{"formula": "SrTeO3", "sg": "P21/c", "xc": "HSE06 hybrid DFT", "computed band gap [eV]": 4.99}
{"formula": "rhombohedral NpLi7O6", "sg": "No. 146", "xc": "HSE06 hybrid DFT", "computed band gap [eV]": 3.30}